Calculated properties

According to r2SCAN+U, triclinic B2FeO4 in P-1, no. 2 has an rms vibrational amplitude of iron along a single axis at T = 0 K of 0.042 angstrom, an rms vibrational amplitude of boron along a single axis at T = 0 K of 0.049 angstrom and an rms vibrational amplitude of oxygen along a single axis at T = 0 K of 0.049 angstrom.

According to r²SCAN, ferroelectric rubidium dihydrogen phosphate in Fdd2, no. 43 (remark: signs depend on the cell's orientation) has a second-order NLO tensor element d31 of -0.55 pm/V, a second-order NLO tensor element d32 of 0.32 pm/V and a second-order NLO tensor element d33 of -0.07 pm/V.

At the r2SCAN+U level, triclinic CoO13Te6 in P-1, no. 2 shows an rms vibrational amplitude of cobalt along a single axis at T = 298 K of 0.087 angstrom, an rms vibrational amplitude of tellurium along a single axis at T = 298 K of 0.090 angstrom and an rms vibrational amplitude of oxygen along a single axis at T = 298 K of 0.107 angstrom.

At the r2SCAN+rVV10 level, monoclinic AuPSr2 in P21/m, no. 11 (at 600 K) shows a lattice thermal conductivity of 1.0 W m-1 K-1, an isotopically pure lattice thermal conductivity of 1.0 W m-1 K-1, a lattice thermal conductivity at a crystallite size of 100 nm of 0.80 W m-1 K-1, a phonon thermal diffusivity of 0.67 mm²/s, a CV/V of 1.50 MJ/(m³ K) and a heat-capacity-weighted anharmonic phonon linewidth as a percentage of frequency of 4.6.

At the r2SCAN+U level, monoclinic Ca2NiO6Pt in P21/c, no. 14 shows a vibrational Helmholtz energy A_vib at 50 K of 59 meV/atom, a vibrational Helmholtz energy A_vib at 100 K of 58 meV/atom, a vibrational Helmholtz energy A_vib at 200 K of 49 meV/atom, a vibrational Helmholtz energy A_vib at 298 K of 31 meV/atom, a vibrational Helmholtz energy A_vib at 600 K of -60 meV/atom and a vibrational Helmholtz energy A_vib at 1000 K of -236 meV/atom.

At the r2SCAN + spin-orbit coupling level, conduction-band electrons in monoclinic BaF10Se2 in C2/c, no. 15 shows a peak relaxation-time-normalized power factor at 300 K of 9.1 ×10¹⁰ W/(m K² s), a peak relaxation-time-normalized power factor at 600 K of 13 ×10¹⁰ W/(m K² s) and a peak relaxation-time-normalized power factor at 900 K of 14 ×10¹⁰ W/(m K² s).

At the r²SCAN level, CuCo4InSe8 in F-43m (remark: signs depend on the cell's orientation) shows a piezoelectric stress constant (e14) of 0.20 C/m².

According to r²SCAN, monoclinic AsCaS3 in P21/c, no. 14 has an ε(0) of 12.2.